orthorhombic C1 N6 O1 [Pnma, orthorhombic], +2.25% (001) biaxial strain, out-of-plane dimension fixed
functional: r²SCAN0
calculated smallest direct gap: 5.894 eV

hexagonal Al1 Cu10 Sn1 [P-62m, hexagonal]
functional: MACE-MPA-0 (machine-learned potential)
shear modulus (Hill average): 42.14 GPa
Young's modulus (Hill average): 113.7 GPa
elastic constant C11: 184.0 GPa
elastic constant C12: 115.1 GPa
elastic constant C13: 79.15 GPa
elastic constant C33: 214.1 GPa